At the r2SCAN+rVV10 with independent particles and HSE06's gap, where absorption reaches 1 per μm level, Cu2Li7N3 (R-3m, rhombohedral) (remark: by direct transitions alone, 0.68 eV above the indirect gap) shows a photon energy at which absorption reaches 1 per μm of 1.76 eV.
At the phonons alone in r2SCAN, at 300 K level, NSc2 (R-3m, rhombohedral) shows a mean free path of electrons at 300 K in r2SCAN, with any correction for spin-orbit coupling of 4.5 nm and a phonon-limited resistivity at 300 K in r2SCAN, with any correction for spin-orbit coupling of 32.04 μΩ cm.
At the PBE0 level, CaCu2O2 (I41/amd, tetragonal) shows a computed band gap of 3.5 eV.
According to r2SCAN+rVV10, O4SnZr (Cmmm, orthorhombic) has a density of 6.10 g/cm³, an energy above competing phases of 48 meV/atom and a cohesive energy of 6.30 eV/atom.
At the PBEsol level, the AgBiPd3(112) surface (P21/m, monoclinic) shows a work function of 4.7 eV.
At the HSEsol level, sulvanite copper niobium sulfide shows a net magnetic moment of 0.0 μB per atom.
According to r2SCAN, Ba2IrO5 (Pnma, orthorhombic) has a volume of 15 Å³ per atom.
At the r2SCAN+rVV10 level, Au5Sr7 (C2/m, monoclinic) shows a formation energy of -0.6 eV per atom.